DFT results

When the ligand transfer F* + AlCl3 → Cl* + AlFCl2, which hands Cl to a top Zn atom (originally bonded to 5 F) on ZnF₂ surface with (110) orientation (lateral cell area of 1.65 nm²) is calculated with RPBE//r2SCAN+rVV10 (remark: not checked against measurements), the energy of the most strongly bound state found (relative to the separated reactants) is -1.32 eV and the reaction energy (from the most strongly bound state found to the separated products) is 1.03 eV. We ran RPBE//r2SCAN+rVV10 on the ligand transfer F* + TiBr4 → Br* + TiFBr3, which hands Br to a top Zr atom (originally bonded to 6 F) on β-ZrF4(100) (1.54 nm² cell) (remark: not checked against measurements) and found that its energy of the most strongly bound state found (relative to the separated reactants) is 0.88 eV and its reaction energy (from the most strongly bound state found to the separated products) is -0.67 eV. When the ligand transfer F* + BBr3 → Br* + BFBr2, which hands Br to a top Al atom (originally bonded to 6 F) on α-AlF₃(011̄2) at its sixfold-coordinated site (lateral cell area of 1.92 nm²) is calculated with RPBE//r2SCAN+rVV10 (remark: not checked against measurements), the energy of the most strongly bound state found (relative to the separated reactants) is -0.11 eV and the reaction energy (from the most strongly bound state found to the separated products) is -0.02 eV. We ran HSE06-D3(BJ)//r2SCAN+rVV10 on the ligand transfer F* + HCl → Cl* + HF, which hands Cl to a top Al atom (originally bonded to 2 O and 2 F) on fluorinated α-Al₂O₃ (0001) surface with an F coverage of 10.2 nm⁻² (lateral cell area of 1.37 nm²) (remark: not checked against measurements; the starting site has a lower form) and found that its energy of the most strongly bound state found (relative to the separated reactants) is -0.64 eV and its reaction energy (from the most strongly bound state found to the separated products) is 0.72 eV. When the ligand transfer F* + AlCl(CH3)2 → CH3* + AlFCl(CH3), which hands CH3 to a top Ti atom (originally bonded to 4 O and 2 F) on fluorinated anatase TiO₂(101) at an F density of 10.3 per nm² (lateral cell area of 1.16 nm²) is calculated with rev-vdW-DF2//r2SCAN+rVV10 (remark: not checked against measurements), the energy of the most strongly bound state found (relative to the separated reactants) is -0.69 eV and the reaction energy (from the most strongly bound state found to the separated products) is 0.72 eV.